Simulation summary

We ran PET-OMat-S+D3(BJ) (machine-learned potential) on In$_{2}$Al$_{5}$GeSb$_{6}$ (P1) (distant dopant pair) (remark: doubtful: the cells may differ in a second way, such as a distortion that only some of them made, so their differences needn't come from the stated change) and found that its energy change ΔE on forming the pair from isolated defects is 0.254 eV. When Ta incorporated on the Co sublattice in CsCl-type CoGa (substitution level 1/16) is calculated with r²SCAN (remark: doubtful: the cells may be in different spin or electronic states, so their differences needn't come from the stated change), the ΔV$_{atom}$/V$_{atom}$ is 4.632 %. We ran r2SCAN+D4 on AgCu (P4/mmm) and found that its enthalpy of formation is 0.04 eV atom⁻¹. We ran optB86b-vdW on FeNiB (Ima2) and found that its D(E) averaged from about 0.4 eV below to about 0.4 eV above E$_{F}$ is 0.831 states/eV per atom, its spin polarization near E$_{F}$ is -39.01 % and its largest atomic spin magnetic moment is 1.814 μ_B. We ran r²SCAN on the (001) surface of Hf2Ta3 (C2/m) (8.7 Å film) and found that its mean distance to the closest neighbouring atom is 2.753 Å, its separation of the film's two opposite outermost atomic planes is 8.008 Å and its smallest interatomic separation is 2.654 Å. We ran r²SCAN on the neutral Rb self-interstitial in Rb$_{2}$CN$_{2}$ (C2/m) (35-atom simulation cell) and found that its largest atomic shift in the host crystal is 1.681 Å. We ran r2SCAN+D3(BJ) on an ultrathin sheet of VSe$_{2}$ (P$\bar{6}$m2) (2 ML) and found that its mean distance to the closest neighbouring atom is 2.489 Å, its vertical height h between the lowest and highest atoms is 9.519 Å and its average interlayer spacing is 6.354 Å. We ran GGA-PBEsol on Pd substituting for Pb (site 1 of 2) in Pb3O4 (Pbam) (1 in 12) and found that its ΔE$_{sub}$ is 1.41 eV. When a neutral vacancy on the Se sublattice (site 4 of 8) in Hf$_{2}$ZrTiSe$_{8}$ (P3m1) (36-atom cell, μ$_{i}$ = μ$_{i}$(pure element)) is calculated with PET-OMat-S+D3(BJ) (machine-learned potential), the formation energy is 3.37 eV. When AuAl (Pnma) is calculated with HSEsol, the D(E) averaged from about 0.4 eV below to about 0.4 eV above E$_{F}$ is 0.199 states/eV per atom. We ran GGA-PBEsol on a neutral vacancy on the Ag sublattice (site 2 of 2) in RhPd$_{12}$Ag$_{3}$ (P4/mmm) (32-atom cell, μ$_{i}$ = μ$_{i}$(pure element)) and found that its formation energy is 1.62 eV. We ran GGA-PBEsol on a Pt substitutional (7-fold site) in α-B (R$\bar{3}$m) (substitution level 1/48) and found that its ΔE$_{sub}$ is 2.83 eV. We ran MGGAC on Pb substituting for Ag in AgH3NBr (P21/m) (1 in 8) and found that its net spin magnetic moment per cell is 1.002 μ_B and its largest atomic spin magnetic moment is 0.288 μ_B. When Sb incorporated on the Ge sublattice (5-fold site) in Y$_{2}$Cu$_{4}$AlGe$_{3}$ (C222) (substitution level 1/9) is calculated with r2SCAN+rVV10, the D(E) averaged from about 0.4 eV below to about 0.4 eV above E$_{F}$ is 0.292 states/eV per atom. When Sc4RhAg3 (P4/mmm) is calculated with r2SCAN+rVV10, the D(E) averaged from about 0.4 eV below to about 0.4 eV above E$_{F}$ is 0.749 states/eV per atom. When a neutral Pd vacancy (site 2 of 5) in VPd12Ag3 (P4/mmm) (32-atom cell, from the pure elements) is calculated with GGA-PBEsol, the formation energy is 1.26 eV. We ran r²SCAN on the (10-10) surface of MgScAu2 (P63/mmc) (11.8 Å film) and found that its E$_{surf}$ is 1.55 J/m^2. We ran LDA on the (10$\bar{1}$0) Ba$_{2}$Al surface (P$\bar{6}$2m) (7.6-Å-thick slab) and found that its D(E) averaged from about 0.2 eV below to about 0.2 eV above E$_{F}$ is 1.188 states/eV per atom. We ran r²SCAN on a neutral aluminum vacancy (V(Al)) in Al2Mn2YC (P4/mmm) (periodic cell with 24 atoms) and found that its D(E) averaged from about 0.4 eV below to about 0.4 eV above E$_{F}$ is 0.509 states/eV per atom, its spin polarization near E$_{F}$ is -16.30 %, its net spin magnetic moment per cell is 12.46 μ_B and its largest atomic spin magnetic moment is 1.993 μ_B. We ran r2SCAN+rVV10 on the (100) Sr$_{2}$NiO$_{3}$Cl surface (P4/nmm) (7.6-Å-thick slab) and found that its electron affinity χ is 4.85 eV. When N incorporated on the O sublattice (next to 3 Cr and 1 Fe) in MgFeCr$_{3}$AlO$_{8}$ (R3m) (substitution level 1/16) is calculated with r²SCAN (remark: not the ground state), the net spin magnetic moment per cell is 27 μ_B. We ran GGA-PBEsol on the BiHfSr2O6(010) surface (P21/c) (t_film = 6.0 Å) (remark: doubtful: a missing or small moment may come from starting with too little spin, or none) and found that its D(E) averaged from about 0.2 eV below to about 0.2 eV above E$_{F}$ is 0.395 states/eV per atom. When the (001) ScHf$_{4}$N$_{4}$ surface (I4/m) (4.5-Å-thick slab) is calculated with r²SCAN, the E$_{surf}$ is 1.68 J/m^2. When Zr$_{2}$FeRuCo$_{8}$ (P$\bar{4}$m2) is calculated with PBEsol+DMFT, the calculated band gap is 0.00 eV.